* RhPtCo3Al10 (Pm, no. 6): DFT-PBEsol average distance from the Co site to its 10 nearest neighbors 2.494 Å
* PtCo2NiSi4 (Pm, no. 6): DFT-PBEsol average distance from the Co site to its 10 nearest neighbors 2.507 Å
* PtCoNi2Si4 (Pm, no. 6): DFT-PBEsol average distance from the Co site to its 10 nearest neighbors 2.500 Å
* IrCo3Si4 (Pm, no. 6): DFT-PBE average distance from the Co site to its 10 nearest neighbors 2.533 Å